First-principles data

Crystal  Symmetry  System  Functional  Remark  Result
RuNi4Si10  R-3m  -  hybrid DFT (HSE06)  -  density of states within about 0.4 eV of the Fermi energy 0.191 states/eV per atom
(001)-oriented orthorhombic MgLa$_{2}$ surface  Cmcm, #63  14.3 Å film  r2SCAN+SOC  doubtful: the cells may differ in a second way, such as a distortion that only some of them made, so their differences needn't come from the stated change  density of states within about 0.2 eV of the Fermi energy 1.142 states/eV per atom